DFT results

Compound, Case, Method, Remark, Result
3C-silicon carbide, "silicon vacancy defect, total spin moment of 2 μB in the 0 charge state and 3 μB in the -1 charge state, with a metastable structure in the 0 charge state", r²SCAN, "may be a broken-symmetry spin state; such barriers missed their lab check, and real ones can be far lower", "classical electron capture barrier at charge 0 from the configuration coordinate diagram 0.41 eV; Marcus barrier for conduction-band electron capture by the 0 charge state 0.42 eV; classical hole-capture energy barrier from the crossing of the configuration-coordinate curves, initial charge -1 0.67 eV; activation barrier for capture of a hole at charge -1, Marcus model 0.61 eV"
monoclinic hafnium oxide, "interstitial silver, spin-polarized, total moment 1 μB at charge state 0 and 0 μB at charge state -1", DD-r2SCAN, "one charge is never the lowest (negative U); one vibration describes it poorly; such barriers missed their lab check, and real ones can be far lower", classical electron capture barrier at charge 0 from the configuration coordinate diagram 0.08 eV; Marcus barrier for conduction-band electron capture by the 0 charge state 0.00 eV
diamond cubic silicon, "interstitial technetium, spin-polarized, total moment 0 μB at charge state +1 and 1 μB at charge state 0", r²SCAN, "such barriers missed their lab check, and real ones can be far lower", "classical hole-capture energy barrier from the crossing of the configuration-coordinate curves, initial charge 0 2.10 eV; activation barrier for capture of a hole at charge 0, Marcus model 2.04 eV"
hexagonal lanthanum oxide, "manganese replacing lanthanum, spin-polarized, total moment 4 μB at charge state 0 and 5 μB at charge state -1", r²SCAN, "the carrier changes its orbital on the way; one vibration describes it poorly; from an extrapolated curve; such barriers missed their lab check, and real ones can be far lower", classical electron capture barrier at charge 0 from the configuration coordinate diagram 0.00 eV; Marcus barrier for conduction-band electron capture by the 0 charge state 0.02 eV